DFT-r2SCAN predicts that the (11-20) surface of ScNbC2 in R-3m (9.6 Å film) has a work function of 3.44 eV.